According to DFT (PBE), Cd5SSe2Te2 (space group Cm) (remark: doubtful) has a directionally averaged hole effective mass (harmonic mean) of 0.136 mₑ. According to PBE+D3(BJ), Sb₇AsS₁₂ (space group #6) (remark: doubtful) has a directionally averaged hole effective mass (harmonic mean) of 0.744 mₑ. According to DFT (PBE), RbSb₂S₄ (space group #2) has a directionally averaged hole effective mass (harmonic mean) of 1.212 mₑ. At the DFT-LDA level, a free-standing 2D crystal of GeBi₂Te₄ (space group #166) (2-layer) shows a directionally averaged hole effective mass (harmonic mean) of 0.316 mₑ.